Computed values

Mo1 Ni4 Pd4 [#139] was studied in GGA-PBE, where its formation energy per atom equals -0.06 eV/atom.
Within r²SCAN, antiperovskite Mn3GaC (no spin) is found to have a formation energy per atom of 0.26 eV/atom.
Within rev-vdW-DF2, Br9 Tl3 Zr2 [#176] is found to have a formation energy per atom of -1.17 eV/atom.
Within r2SCAN+rVV10, Bi1 Ca1 Li1 [#186] is found to have a formation energy per atom of -0.94 eV/atom.
AlCrO4H2 [P-3m1] was studied in r²SCAN, where its formation energy per atom equals -2.18 eV/atom.
Within r²SCAN, N2 Na1 Sb1 [#166] is found to have a formation energy per atom of 0.01 eV/atom.
Mg1 Ni2 O4 [#227] was studied in r²SCAN, where its formation energy per atom equals -1.60 eV/atom.
Within r²SCAN, Pt2BiSb [P-6m2] is found to have a formation energy per atom of -0.34 eV/atom.
Lu1 Mn1 Si1 [#62] was studied in r²SCAN, where its formation energy per atom equals -0.66 eV/atom.
Within r²SCAN, LiSrNiF6 [C2/c] is found to have a formation energy per atom of -3.00 eV/atom.
Within r2SCAN+rVV10, palladium disulfide [#9] is found to have a formation energy per atom of -0.33 eV/atom. As measured, PdS2 (Pbca) has a formation enthalpy of -81.2 kJ/mol (298 K).
Within r²SCAN, P3 Rb2 [#69] is found to have a formation energy per atom of -0.57 eV/atom.
Within r2SCAN+D4, ordered Au3Se0.5S1.5 [#3] is found to have a formation energy per atom of -0.05 eV/atom.
Ca1 Os2 Si2 [#139] was studied in r²SCAN, where its formation energy per atom equals -0.59 eV/atom.
Al3CrO6 [P-1] was studied in r2SCAN+U, where its formation energy per atom equals -3.13 eV/atom.
Li2ZnTiO4 [P4/nmm] was studied in r²SCAN, where its formation energy per atom equals -2.50 eV/atom.
Within HSEsol, Cd1 Rb1 Sb1 [#129] is found to have a formation energy per atom of -0.46 eV/atom.
Li1 Pd2 [#227] was studied in GGA-PBEsol, where its formation energy per atom equals -0.18 eV/atom.
Pa2VO6 [C2/m] was studied in r2SCAN+rVV10, where its formation energy per atom equals -3.52 eV/atom.
Be1 Cs1 Cu1 S2 [#67] was studied in r²SCAN, where its formation energy per atom equals -1.02 eV/atom.
Within GGA-PBE, H6 Mg2 Os1 [#225] is found to have a formation energy per atom of -0.33 eV/atom.
lithium metaborate [#92] was studied in HSE, where its formation energy per atom equals -2.47 eV/atom. Measurements on LiBO2 (monoclinic, P21/c) find a formation enthalpy of -1019.2 kJ/mol, or -2.6408 eV/atom (298 K).
Within r²SCAN, Sc2Ni3Ge [P63/mmc] is found to have a formation energy per atom of -0.66 eV/atom.
Within r2SCAN+rVV10, β-platinic oxide [#58] is found to have a formation energy per atom of -0.67 eV/atom. When PtO2 (phase not stated) is measured, the formation enthalpy is -134 kJ/mol, or -0.464 eV/atom (298 K).
Fe1 N1 O1 Sr1 [#24] was studied in r²SCAN, where its formation energy per atom equals -1.35 eV/atom.
Within r²SCAN, Li6GeS [I41/amd] is found to have a formation energy per atom of -0.70 eV/atom.
F6 Fe1 Ru1 [#2] was studied in r2SCAN+rVV10, where its formation energy per atom equals -2.20 eV/atom.
RbSrLaI6 [P312] was studied in r2SCAN+rVV10, where its formation energy per atom equals -1.78 eV/atom.
Within r²SCAN, Ag2 Cs3 Cu1 P2 [#12] is found to have a formation energy per atom of -0.40 eV/atom.
Within GGA-PBE, Ag2 Li1 Sb1 [#225] is found to have a formation energy per atom of -0.21 eV/atom.
Br6 K2 Lu1 Rb1 [#4] was studied in r2SCAN+rVV10, where its formation energy per atom equals -2.05 eV/atom.
Within r²SCAN, CaNiSn [Pnma] is found to have a formation energy per atom of -0.50 eV/atom.